{"formula": "Si0.5Ge0.5(100)-(2×1), with one H on each dimer atom", "case": "etch step (*Ge)2(*GeH)SiH + HCl(g) → (*Ge)(*GeH)SiHCl + *GeH (HCl breaking the Si-Ge back bond), at the Si that starts bonded to H at 1.49, Ge at 2.38, Ge at 2.39 and Ge at 2.45 Å, whose 2.38 Å bond breaks, 1.22 nm² cell", "xc": "transition-state theory on HSE06-D3(BJ)//r2SCAN+rVV10 with a ωB97M-V cluster correction", "remark": "r2SCAN+rVV10 missed its lab check on barriers; a lower path may exist; one random arrangement of the alloy", "log10 of the rate of crossing the barrier in s⁻¹ (from the gas at 1 Torr, per free site, 25 °C)": -19.5, "log10 of the rate of crossing the barrier in s⁻¹ (from the gas at 1 Torr, per free site, 250 °C)": -9.7, "log10 of the rate of crossing the barrier in s⁻¹ (from the gas at 1 Torr, per free site, 600 °C)": -4.4, "log10 of the rate constant of crossing the barrier in s⁻¹ (from the adsorbed state, 25 °C)": -13.5, "log10 of the rate constant of crossing the barrier in s⁻¹ (from the adsorbed state, 250 °C)": -2.5}
{"formula": "Cl/Ge(100)-(2×1) with Cl-Ge-Ge-Cl dimers", "case": "etch step (*Ge)2GeCl2 + HF(g) → (*Ge)GeCl2F + *GeH (HF breaking the Ge-Ge back bond; once the site has reacted with 1 Cl2), in-plane cell area of 1.28 nm²", "xc": "transition-state theory on rev-vdW-DF2//r2SCAN+rVV10", "remark": "r2SCAN+rVV10 missed its lab check on barriers; includes the strain of a crowded layer", "log10 of the rate of crossing the barrier in s⁻¹ (from the gas at 1 Torr, per free site, 25 °C)": -3.4, "log10 of the rate of crossing the barrier in s⁻¹ (from the gas at 1 Torr, per free site, 250 °C)": -0.2, "log10 of the rate of crossing the barrier in s⁻¹ (from the gas at 1 Torr, per free site, 600 °C)": 1.6, "log10 of the rate constant of crossing the barrier in s⁻¹ (from the adsorbed state, 25 °C)": 2.1, "log10 of the rate constant of crossing the barrier in s⁻¹ (from the adsorbed state, 250 °C)": 7.2, "log10 of the rate constant of crossing the barrier in s⁻¹ (from the adsorbed state, 600 °C)": 9.9}